PET-OMat-S (machine-learned potential) predicts that the rhombohedral Ga3Al2P3As2(11-20) surface (R3m, no. 160) (3.9 Å thick film) has an E_surf of 0.56 J/m^2.
PET-OMat-S (machine-learned potential) predicts that the w-boron nitride(10-10) surface (P6_3mc, no. 186) (4.4 Å thick film) has an E_surf of -0.39 J/m^2.
DFT (PBE) predicts that the tetragonal ZrTiN2(110) surface (P4/mmm, no. 123) (6.6 Å thick film) (remark: doubtful: it includes the strain energy of another functional's geometry) has an E_surf of 1.16 J/m^2.
DFT (PBEsol) predicts that the beta-molybdenum diboride(11-20) surface (4.5 Å thick film) (remark: doubtful: it includes the strain energy of another functional's geometry) has an E_surf of 3.46 J/m^2.
vdW-DF-cx gives the monoclinic aluminum niobate(100) surface (11.6 Å thick film) (remark: doubtful: it includes the strain energy of another functional's geometry) an E_surf of 1.59 J/m^2.
DFT (PBEsol) predicts that the orthorhombic perovskite barium zirconium sulfide(100) surface (10.6 Å thick film) has an E_surf of 0.61 J/m^2.
DFT (PBE) predicts that the monoclinic Ga2GeSiO7(010) surface (Cm, no. 8) (4.1 Å thick film) has an E_surf of 1.72 J/m^2.
DFT (PBEsol) gives the C54 titanium disilicide(100) surface (3.6 Å thick film) an E_surf of 2.18 J/m^2.
PET-MAD-S 1.6 (machine-learned potential) gives the rhombohedral KYS2(11-20) surface (R-3m, no. 166) (6.1 Å thick film) an E_surf of 0.86 J/m^2.
DFT (r2SCAN) predicts that the tetragonal RuCoPtNi(110) surface (P4mm, no. 99) (3.7 Å thick film) (remark: doubtful: it includes the strain energy of another functional's geometry) has an E_surf of 2.38 J/m^2.
DFT (PBE) predicts that the (001) surface of BiS2 (C2/m) (4.4 Å film) has an E_surf of 0.06 J/m^2.
DFT (PBE) gives the (001) surface of GeSnO4 (P21/c) (7.7 Å film) an E_surf of 1.23 J/m^2.